{"compound": "elementary step Hf(NH3)I* → HfI* + NH3* on HfN(100) with mixed Hf/N termination", "method": "harmonic transition-state theory on RPBE//rev-vdW-DF2", "remark": "the saddle is mainly another motion than the bond's breaking", "log10 of the forward rate constant in s⁻¹ (200 °C)": 5.7, "log10 of the forward rate constant in s⁻¹ (300 °C)": 6.7, "log10 of the forward rate constant in s⁻¹ (400 °C)": 7.5, "log10 of the backward rate constant in s⁻¹ (300 °C, per site at unit coverages)": 9.5}
{"compound": "molybdenum deposition on the (111) face of molybdenum via thermal ALD half-cycles of Mo(N(CH3)2)4 and Al(CH3)3", "system": "doses: 10 Pa for 2 s then 100 Pa for 10 s, with 5 s purges", "method": "a mean-field microkinetic model on optB88-vdW//rev-vdW-DF2 (worse than guessing on published processes)", "remark": "this model missed its lab check; the model has no sink for the precursor's carbon, so any that stays limits growth; saturation is unsure, as dense layers rebuild the surface; no growth of Mo, with solid C favoured; that may be false, as this functional puts deposition too far uphill", "net Mo growth per cycle (100 °C) [atoms/nm²]": 0.00, "net Mo growth per cycle (200 °C) [atoms/nm²]": 0.00, "net Mo growth per cycle (300 °C) [atoms/nm²]": 0.00, "net Mo growth per cycle (400 °C) [atoms/nm²]": 0.00}
{"compound": "the aqueous cleavage of the Si-Br bond of Si(SiH3)3-Br (a cluster model of silicon after a halogen's etch) by OH⁻", "system": "4 further explicit waters, etchant at 1 mol/L, direct path with no adduct", "method": "r2SCAN-D4/SMD//B3LYP-D4", "remark": "this method missed its lab check; no saddle was found, so a constrained structure stands in for it", "Gibbs energy of the transition state relative to the separated reactants (Si-O forms, Si-Br breaks and H transfer, 25 °C) [kJ/mol]": 32.2}
{"compound": "clean Ru(0001) + 7.9 Cl/nm²", "system": "recoil ejection of RuCl from the surface, kick along the outward normal to the group fragment of 1 Ru and 1 Cl as a whole with ligands that it shared with its neighbours, which has 9 Ru-Ru, 2 Ru-Cl and 2 Cl-Ru bonds to the surface and whose Ru lies 2.09 Å below the highest atom, 0.76 nm² cell at 0 K", "method": "r2SCAN molecular dynamics", "remark": "this method missed its lab check on differences between elements' cohesive energies; it probably has to squeeze past another atom; the threshold for a recoil of one of its atoms alone could be quite different", "threshold recoil energy [eV]": 9.68, "ratio of the threshold recoil energy to the frozen-atom removal energy": 1.21}
{"compound": "rutile MgF2", "system": "point defect Ce_{Mg}", "method": "hybrid DFT (HSE06)", "remark": "this charge state isn't settled", "distance from the Ce atom to its nearest neighbour, F (charge +2) [Å]": 2.12, "displacement of the Ce atom from the lattice site (charge +2) [Å]": 0.24, "distance from the Ce atom to its nearest neighbour, F (charge +1) [Å]": 2.22, "displacement of the Ce atom from the lattice site (charge +1) [Å]": 0.04, "distance from the Ce atom to its nearest neighbour, F (charge 0) [Å]": 2.26, "displacement of the Ce atom from the lattice site (charge 0) [Å]": 0.00}
{"compound": "bare Rh(111)", "system": "surface Rh atom (bonded to 9 Rh, and to W of the adsorbate; 0.1 Å above the adsorbate-free surface's top heavy atom) beside the adsorbed product of the step WCl5 → WCl4* + Cl*, coverage 1.01 per nm²", "method": "PBEsol ΔSCF on r2SCAN+rVV10 geometries", "remark": "its lab check passed, but had no case like this; the product may have lower forms", "core-level Rh 3d5/2 binding energy (from the Fermi level, calibrated to one measured line) [eV]": 307.50, "core-level Rh 3d5/2 binding-energy shift (relative to the substrate's own line) [eV]": 0.28}
{"compound": "4H-SiC", "system": "C_{Si}–Mg_{Si} pair, 4H polytype, charge 0, spin 1, on the hexagonal site of Si and the quasi-cubic site of Si, about C1 symmetry, nucleus: Si with 4 C at 1.85 to 1.88 Å, 1.85 Å from the atom with the most spin", "method": "DD-PBE0 on HSE06 geometries", "remark": "the ground state is unsure", "net spin on the atom (in its Voronoi cell) [electrons]": 0.017}
{"compound": "otherwise H-terminated Si(110)", "system": "band of the bend of SiH bonded to three Si (the lower in wavenumber of 2 such; one mode per cell) beside the reacting site before the step SiH3CH3(g) → SiH2CH3* + H* (at two bonded surface atoms (bare Si and bare Si)), cell area 1.3 nm²", "method": "DFT (PBEsol)", "harmonic wavenumber [cm-1]": 550}
{"compound": "Al2SiO5 (amorphous)", "system": "reaction Al-O + NH3 → Al-NH2 + H-O of one molecule with one Al-O bond, one typical site: 1.8 Å bond, attacked Al with 4 O neighbors, leaving O with 1 Si and 2 Al neighbors, angles to the bond 92° and 138°", "method": "r2SCAN+rVV10", "remark": "this method missed its lab check on reaction energies; a learned potential made the glass; other bonds change too; the search is unsure in glasses with a metal", "reaction energy (from the free gas and the empty glass, negative if favourable) [eV]": 1.47}
{"compound": "monoclinic HfO2", "space_group": "P21/c", "system": "W on Hf's site next to Zr on Hf's site, charge +1, spin 1/2, about C1 symmetry, nucleus: W with 7 O at 1.91 to 2.21 Å, part of the defect and with the most spin", "method": "hybrid DFT (HSE06)", "remark": "transition-metal guests' couplings missed their lab check; much of the isotropic part may be the PAW potential's error; the PAW potential made test molecules' isotropic parts too large; the orbital term is left out, and may be large; the isotropic part lacks core polarization; in a test radical the isotropic part was over 25% off the all-electron value", "isotropic ¹⁸³W hyperfine coupling a [MHz]": -175}
{"compound": "adsorbate-free α-Al2O3(1-102)", "system": "ordered monolayer of the sulfonic acid C6H6O3S (R-SO3H → RSO3* + H*, R = phenyl, H* on a surface anion), coverage 2.74 molecules nm⁻², 2 per surface cell", "method": "rev-vdW-DF2", "remark": "not checked against measurements", "reaction energy per molecule (from the uncoated surface and the gas, negative if favourable) [eV]": -3.64, "reaction energy per area (from the uncoated surface and the gas, negative if favourable) [eV/nm²]": -10.0}
{"compound": "Al3O3N (amorphous)", "system": "one triplet O2 molecule", "method": "r2SCAN+rVV10", "remark": "not checked against measurements; a learned potential made the glass; the search can miss sites where the gas takes an electron or reacts; for the intact gas, which may also react with the glass; may be too low, as a cell with no path isn't counted; in some cells the gas reacts beyond the saddle, or the gas is partly an ion, which semilocal DFT favours, or some of the gas's spin passes to the glass, or the barrier is only a lower bound for its path, or a lower path may be missing", "barrier to permeation (highest point of the easiest path through the glass, relative to the free gas, median over 4 cells) [eV]": 4.49, "barrier to permeation with zero-point energy (highest point of the easiest path through the glass, relative to the free gas, median over 4 cells) [eV]": 4.54}
{"compound": "conversion of Al(C2H5)* + H* to Al* + C2H6* over Ni2Al3(10-11) with Al termination", "method": "r2SCAN+rVV10//rev-vdW-DF2", "remark": "the same calculation in rev-vdW-DF2 missed its lab check", "activation barrier from the separately adsorbed reactants [eV]": 1.78}
{"compound": "Be-doped layered hexagonal Zn0.67Mg0.33O (4.17% of cation sites, layers held flat)", "system": "zero stress, one Zn30Mg16Be2O48 special quasirandom structure (SQS)", "method": "DFT (PBEsol)", "remark": "not checked against measurements", "lattice constant a [Å]": 3.410, "lattice constant c [Å]": 4.387}
{"compound": "α-cristobalite SiO2(101) with 4.9 single silanols per nm²", "system": "etch step (*O)2Si(OH)2 + H2O(g) → (*O)Si(OH)3 + *OH (H2O breaking the Si-O back bond, with a neighbouring group of the surface as the proton's relay; once the site has reacted with 1 H2O), 1.63 nm² cell", "method": "HSE06-D3(BJ)//r2SCAN+rVV10 with a ωB97M-V cluster correction", "remark": "not checked against measurements", "adsorption energy before reaction (negative if bound) [eV]": -0.68, "reaction energy (from the separated reactants to the product) [eV]": -0.08}
{"compound": "(110) surface of tungsten with a 2×1 superstructure of oxygen in threefold hollows at half-monolayer coverage", "system": "Cl atom (bonded to 3 W of the surface) of the adsorbed product of the step MoO2Cl2 → MoO2Cl* + Cl*, adsorbed at a surface density of 0.88 × 10¹⁴ per cm²", "method": "RPBE ΔSCF on r2SCAN+rVV10 geometries", "remark": "not checked against measurements; the product may have lower forms", "core-level Cl 2p3/2 binding-energy shift (relative to Cl bonded to Mo in gaseous MoO2Cl2, after adding the adsorbate-free surface's work function) [eV]": -2.31}
{"compound": "cubic HfC", "space_group": "Fm-3m", "system": "point defect Pt_{C}", "method": "RPBE on r2SCAN geometries", "remark": "not checked against measurements", "solution energy (against bulk Pt and diamond) [eV]": 3.76}
{"compound": "alpha-As2Te3", "system": "point defect Ag_{i}", "method": "hybrid DFT (HSE06)", "distance from the Ag atom to its nearest neighbour, As (charge +1) [Å]": 2.68}
{"compound": "h-BN", "space_group": "P63/mmc", "system": "point defect Be_{B}, at the measured lattice, charge 0, spin 1/2, about C2v symmetry, nucleus: N with 3 B at 1.44 to 1.47 Å, 4.45 Å from the atom with the most spin", "method": "r2SCAN on HSE06 geometries", "remark": "the sign means little, as η is near 1", "quadrupole coupling eQVzz/h of ¹⁴N [MHz]": 0.60}
{"compound": "cubic CoSi2", "space_group": "Fm-3m", "system": "(111) cleavage through a layer of interstitial O, fluorite prototype, 2.05 O/nm² or 1 per 4 primitive cells in the plane, uncharged cell, cleavage between planes with d = 1.53 Å, Si outermost on both fracture surfaces", "method": "RPBE on rescaled r2SCAN geometries", "remark": "not checked against measurements", "change in the relaxed work of separation per O atom (its segregation energy from the crystal to the new surface, negative if it embrittles) [eV]": -1.62, "relative change in the relaxed work of separation (from the pure crystal's) [%]": -19.6, "relaxed work of separation (both faces together) [J/m²]": 2.11}
{"compound": "a-Ga2O3", "system": "O atom (bonded to 3 Ga; 2.62 Å from the defect) at an O vacancy holding one H (charge +1; as H on metal; the missing O was bonded to 3 Ga; nearest metals Ga at 1.9 Å, Ga at 2.1 Å, Ga at 2.1 Å, Ga at 3.0 Å and Ga at 3.2 Å)", "method": "HSE06 on r2SCAN geometries", "remark": "such values missed their lab check; a learned potential made the glass", "quadrupole coupling C_Q of ¹⁷O [MHz]": 5.52}
{"compound": "second transition state in the aqueous cleavage of the Si-C bond of Si(OH)2F-CH2SiH3 (a cluster model of SiC or SiCO) by HF with H3O⁺", "system": "3 further explicit waters, etchant at 1 mol/L, its parts already together, associative path; at this point: Si-C breaks and H transfer", "method": "ωB97M-V/SMD//B3LYP-D4", "Si-C Wiberg bond order (bond to the leaving group)": 0.49, "intrinsic atomic orbital charge on the central Si [e]": 1.91, "intrinsic atomic orbital charge on the leaving C [e]": -1.09}
{"compound": "SnO2 (amorphous)", "system": "reaction Sn-O + NH3 → Sn-NH2 + H-O of one molecule with one Sn-O bond, at one 2.12 Å bond picked as typical, with the attacked Sn bonded to 6 O, and the leaving O to 4 Sn at angles of 95°, 100° and 117° to the bond, with the molecule beside it, before it reacts", "method": "r2SCAN+rVV10", "remark": "a learned potential made the glass; other bonds change too", "distance from the attacked Sn to the leaving O [Å]": 2.06, "distance from the attacked Sn to the molecule's N [Å]": 3.12, "distance from the molecule's N to the transferred H [Å]": 1.05, "distance from the leaving O to the transferred H [Å]": 2.57}
{"compound": "wurtzite BeO", "space_group": "P63mc", "system": "B on Be's site, net spin 1 μB at charge -2 and 0 μB at charge -3, in a metastable form at charge -3", "method": "hybrid DFT (HSE06)", "remark": "it has rearranged away from the named sites; one charge is never the lowest (negative U); such barriers missed their lab check, and real ones can be far lower", "classical capture barrier from the configuration-coordinate curves (electron capture at charge -2) [eV]": 0.06, "Marcus capture barrier (electron capture at charge -2) [eV]": 0.06}
{"compound": "AlN(10-10), with one NH2 on each top Al and one H on each top N", "system": "reaction N-AlH2(NMe3)* + NH3 → N-AlH(NH2)(NMe3)* + H2 (co-reactant's ligand exchange; following N-H* + AlH3(NMe3) → N-AlH2(NMe3)* + H2; the grafted Al is bonded to one N and two NH2 of the surface), 0.93 nm² cell", "method": "r2SCAN+rVV10", "remark": "other bonds change too", "computed gap of the thin slab with its surface states (after the step, with any gaseous product gone) [eV]": 4.05}
{"compound": "non-crystalline Ga-Zn oxide of metal composition Ga:Zn = 5:1", "system": "O atom (bonded to 2 Ga and 2 Zn at 1.88 to 2.13 Å), quenched structure 4, no defects", "method": "DFT (r2SCAN)", "remark": "such values missed their lab check; a learned potential made the glass; the sign means little, as η is near 1", "quadrupole coupling C_Q of ¹⁷O [MHz]": 2.01, "field-gradient asymmetry η": 0.99}
{"compound": "adsorbed O atom on ZrSi2(021) with Si termination", "system": "axes c < a < b, the most weakly bound atom of an adsorbed layer of 4.9 O atoms/nm² (3 per cell), with the others left on the surface, most stable site", "method": "rev-vdW-DF2", "vibrational frequency of O in the fixed host (lowest of three modes) [cm⁻¹]": 204, "vibrational frequency of O in the fixed host (middle of three modes) [cm⁻¹]": 427, "vibrational frequency of O in the fixed host (highest of three modes) [cm⁻¹]": 683}
{"compound": "amorphous InGaZnO_x (In/Ga/Zn molar ratio 1/3/6)", "system": "O atom (bonded to 4 Zn; to 1 Ga and 3 Zn without the defect; 2.44 Å from the defect) at an O vacancy (charge +2; the missing O was bonded to 1 Ga and 2 Zn; nearest metals Zn at 1.8 Å, Ga at 2.4 Å, Zn at 2.5 Å, Zn at 2.7 Å and Ga at 2.8 Å)", "method": "LAK on r2SCAN geometries", "remark": "such values missed their lab check; a learned potential made the glass; includes a lasting rearrangement of the glass", "quadrupole coupling C_Q of ¹⁷O [MHz]": 2.83}
{"compound": "amorphous In-Ga-Zn oxide (In:Ga:Zn = 1:1:2)", "system": "metal atom (of those within 4 Å) whose 1s level changes most at an O vacancy (charge +2)", "method": "LAK on r2SCAN geometries", "remark": "such values missed their lab check, which had only other elements; a learned potential made the glass; most sites include a lasting rearrangement of the glass", "size of the quadrupole coupling C_Q of ¹¹⁵In (mean over 7 sites where that is In) [MHz]": 293, "size of the quadrupole coupling C_Q of ¹¹⁵In (lowest of 7 sites where that is In) [MHz]": 174, "size of the quadrupole coupling C_Q of ¹¹⁵In (highest of 7 sites where that is In) [MHz]": 377, "scatter (1σ) of the size of the quadrupole coupling C_Q of ¹¹⁵In (over 7 sites where that is In) [MHz]": 73}
{"compound": "As dangling bond (backed by two Ga) with added SH near the interface of Al2O3 on As-terminated GaAs(001)", "system": "distance from interface 1 0.7 Å, within GaAs, upper (001) face ending in As and adjoining Al2O3", "method": "DFT (r2SCAN)", "remark": "one site in one model; the site was built around H, so may be tight; a lower structure may be missing; the passivant doesn't stay bonded at the defect; the defect moves or rebonds away from this site; not checked against measurements", "passivation reaction energy (negative if exothermic) exchanging atoms with orthorhombic S8 and H2 molecules (Fermi level at mid-gap of GaAs) [eV]": -0.86, "passivation reaction energy (negative if exothermic) from H2S, releasing 1/2 H2 (Fermi level at mid-gap of GaAs) [eV]": -0.58}
{"compound": "Ruddlesden-Popper phase Sr5Ti4O13 with 4 Ba substituted for Sr in a cell of 2 formula units", "system": "lowest arrangement found, stress-free, space group Fmm2, the ideal Ruddlesden-Popper cell's axes a ≤ b, single domain at 0 K and fixed strain", "method": "DFT (LDA)", "remark": "the same calculation in r2SCAN+rVV10 missed its lab check; a very soft mode makes the permittivity uncertain along one axis; functionals disagree on how polar it is; the cell is polar, so this may be a frozen ferroelectric's response", "mean static permittivity": 356, "static permittivity along a": 510, "static permittivity along b": 510, "static permittivity along c": 50.3}
{"compound": "ZnTe (F-43m) with I on 3.12% of the Te sites (5.6×10²⁰ cm⁻³)", "system": "periodic array of neutral dopants, at the undoped r2SCAN+rVV10 lattice, no spin-orbit coupling", "method": "HSE06 on r2SCAN geometries", "remark": "not checked against measurements", "band velocity relative to the undoped band's (corrected for the array's band folding, at the Fermi surface)": 0.97, "spectral weight kept by the unfolded band (at the Fermi surface) [%]": 96, "share of the band on I (at the Fermi surface) [%]": 3.0, "share of the band on the replaced atom before doping (at the Fermi surface) [%]": 1.4}